DFT results

crystal & space group & theory & hole conductivity effective mass (directional harmonic mean) [m0] \\
\hline
SnZrSe$_4$ & I$\bar{4}$ & r²SCAN & 0.880 \\